Calculated properties

Formula; Symmetry; Case; Theory; Surface energy [J/m²]
Sn4ZnPt5Pd4Sc5; P3m1; (01-12) surface plane; DFT (r2SCAN); 1.36
CuSbAs2; I-42d; (001) surface plane; r2SCAN+rVV10; 0.63